DFT results

At the DFT-HSE06 level, a vacancy of B in BN in F-43m (charge -2, spin 1/2, about C3v symmetry, nucleus: B with 4 N at 1.56 Å, 3.83 Å from the atom with the most spin, mean of 3 alike) (remark: in a test radical the isotropic part was over 25% off the all-electron value) shows an isotropic ¹¹B hyperfine coupling constant of 1.79 MHz and an axial part b of the boron-11 hyperfine tensor (where A∥ = a + 2b) of 0.84 MHz.